V₂O₃ [No. 15]
functional: r2SCAN+U
elastic shear modulus: 98 GPa
Young's modulus (Y): 255 GPa
experiment: V2O3 (α-Al2O3 type (trigonal), R-3c): shear modulus = 81.2 GPa (single crystal, 298 K, Hill average, ultrasonic pulse)

YAsTe [Pnma]
functional: r2SCAN meta-GGA
elastic shear modulus: 46 GPa
Young's modulus (Y): 112 GPa

TiNb₅C₆ [No. 12]
functional: DFT (PBEsol)
elastic shear modulus: 216 GPa
Young's modulus (Y): 526 GPa

SbB3O6 [C2]
functional: r2SCAN meta-GGA
elastic shear modulus: 40.1 GPa
Young's modulus (Y): 98.2 GPa

MAX-phase Cr₂AlC
functional: DFT (PBEsol)
elastic shear modulus: 147 GPa
Young's modulus (Y): 355 GPa
experiment: shear modulus = 116 GPa (sample of density 5.1 g/cm3), Young's modulus = 288 GPa (sample of density 5.1 g/cm3)

Sc4As2O [I4/mmm]
functional: r2SCAN+rVV10
elastic shear modulus: 59 GPa
Young's modulus (Y): 151 GPa

ZrGeSb [No. 129]
functional: DFT (PBEsol)
elastic shear modulus: 82 GPa
Young's modulus (Y): 197 GPa

Cu₂GeTe₃ [No. 9]
functional: r2SCAN meta-GGA
elastic shear modulus: 26 GPa
Young's modulus (Y): 67 GPa